DFT results

We ran DFT (PBEsol) on monoclinic Pd6AgAu3Sb2 in Cm and found that its mean distance between the antimony site and the 12 closest atoms is 2.854 angstrom.